{"compound": "MoSiC2", "space_group": "P3m1", "method": "PET-OMat-S (machine-learned potential)", "remark": "without LO-TO splitting", "top zone-centre optical mode [cm⁻¹]": 779}
{"compound": "AlRuBi2O6", "space_group": "R-3", "method": "MACE-MPA-0 (machine-learned potential)", "remark": "without LO-TO splitting", "top zone-centre optical mode [cm⁻¹]": 578}